DFT results

## Ca$_{3}$SiO$_{4}$Cl$_{2}$ in P2$_{1}$/c
hybrid DFT (HSE06) results
theoretical lowest direct bandgap: 6.08 eV
theoretical electronic band gap E$_{g}$ with SOC included: 6.08 eV

## MgMn5Ti(PO4)6 in P1
r2SCAN+U results
theoretical lowest direct bandgap: 1.25 eV